{"formula": "Ba3Lu2O5Te", "sg": "P4/mmm", "xc": "r²SCAN shifted to the HSE06 gap", "long-wavelength limit of the optical refractive index n_∞": 2.15, "clamped-ion dielectric permittivity ε(∞)": 4.64, "refractive index at 589 nm": 2.24, "Δn(λ → ∞)": 0.053, "birefringence value (Δn) at λ = 589 nm": 0.062, "Abbe number": 19}
{"formula": "monoclinic Ac2FeInO6", "sg": "C2/m", "xc": "r²SCAN+U shifted to the HSE06 gap", "long-wavelength limit of the optical refractive index n_∞": 2.10, "clamped-ion dielectric permittivity ε(∞)": 4.42, "refractive index at 589 nm": 2.16, "Δn(λ → ∞)": 0.031, "birefringence value (Δn) at λ = 589 nm": 0.033, "Abbe number": 28}
{"formula": "orthorhombic Ba2CeMnS5", "sg": "Cmc2_1", "xc": "r²SCAN+rVV10 shifted to the HSE06 gap", "long-wavelength limit of the optical refractive index n_∞": 2.46, "clamped-ion dielectric permittivity ε(∞)": 6.03, "refractive index at 589 nm": 2.64, "Δn(λ → ∞)": 0.197, "birefringence value (Δn) at λ = 589 nm": 0.198, "energy at which direct absorption first reaches 1 per micrometre [eV]": 1.58}
{"formula": "trigonal Br6LaPuRb", "sg": "P-31c", "xc": "r²SCAN+rVV10 shifted to the HSE06 gap", "long-wavelength limit of the optical refractive index n_∞": 1.90, "clamped-ion dielectric permittivity ε(∞)": 3.61, "refractive index at 589 nm": 1.90, "Δn(λ → ∞)": 0.203, "birefringence value (Δn) at λ = 589 nm": 0.258, "energy at which direct absorption first reaches 1 per micrometre [eV]": 1.60}
{"formula": "monoclinic LiNaS3Te", "sg": "P2_1/m", "xc": "r²SCAN shifted to the HSE06 gap", "long-wavelength limit of the optical refractive index n_∞": 2.92, "clamped-ion dielectric permittivity ε(∞)": 8.56, "refractive index at 589 nm": 3.54, "Δn(λ → ∞)": 0.440, "birefringence value (Δn) at λ = 589 nm": 0.985, "energy at which direct absorption first reaches 1 per micrometre [eV]": 1.83}
{"formula": "orthorhombic ytterbium(II) chloride", "sg": "Pbca", "xc": "r²SCAN shifted to the HSE06 gap", "long-wavelength limit of the optical refractive index n_∞": 1.84, "clamped-ion dielectric permittivity ε(∞)": 3.37, "refractive index at 589 nm": 1.88, "Δn(λ → ∞)": 0.008, "birefringence value (Δn) at λ = 589 nm": 0.009, "Abbe number": 23}
{"formula": "rhombohedral B4Mo3O12Pm", "sg": "R32", "xc": "r²SCAN+U shifted to the HSE06 gap", "long-wavelength limit of the optical refractive index n_∞": 1.96, "clamped-ion dielectric permittivity ε(∞)": 3.85, "refractive index at 589 nm": 2.01, "Δn(λ → ∞)": 0.073, "birefringence value (Δn) at λ = 589 nm": 0.079, "Abbe number": 30}
{"formula": "monoclinic Li2S3SeTl2", "sg": "C2", "xc": "r²SCAN shifted to the HSE06 gap", "long-wavelength limit of the optical refractive index n_∞": 2.49, "clamped-ion dielectric permittivity ε(∞)": 6.20, "refractive index at 589 nm": 2.96, "Δn(λ → ∞)": 0.026, "birefringence value (Δn) at λ = 589 nm": 0.086, "energy at which direct absorption first reaches 1 per micrometre [eV]": 2.03}
{"formula": "monoclinic F6Fr3La", "sg": "C2/m", "xc": "r²SCAN shifted to the HSE06 gap + SOC", "long-wavelength limit of the optical refractive index n_∞": 1.48, "clamped-ion dielectric permittivity ε(∞)": 2.18, "refractive index at 589 nm": 1.49, "Δn(λ → ∞)": 0.004, "birefringence value (Δn) at λ = 589 nm": 0.004, "Abbe number": 63}
{"formula": "triclinic CuO6Y3", "sg": "P-1", "xc": "r²SCAN shifted to the HSE06 gap", "long-wavelength limit of the optical refractive index n_∞": 2.17, "clamped-ion dielectric permittivity ε(∞)": 4.72, "refractive index at 589 nm": 2.34, "Δn(λ → ∞)": 0.401, "birefringence value (Δn) at λ = 589 nm": 0.584, "energy at which direct absorption first reaches 1 per micrometre [eV]": 2.56}
{"formula": "triclinic C17H13FN2OS", "sg": "P-1", "xc": "r²SCAN+rVV10 shifted to the HSE06 gap", "long-wavelength limit of the optical refractive index n_∞": 1.96, "clamped-ion dielectric permittivity ε(∞)": 3.84, "refractive index at 589 nm": 2.15, "Δn(λ → ∞)": 0.500, "birefringence value (Δn) at λ = 589 nm": 0.833, "energy at which direct absorption first reaches 1 per micrometre [eV]": 2.62}
{"formula": "LiAcNpO5", "sg": "C2/c", "xc": "r²SCAN shifted to the HSE06 gap", "long-wavelength limit of the optical refractive index n_∞": 1.98, "clamped-ion dielectric permittivity ε(∞)": 3.91, "refractive index at 589 nm": 2.02, "Δn(λ → ∞)": 0.132, "birefringence value (Δn) at λ = 589 nm": 0.135, "Abbe number": 32}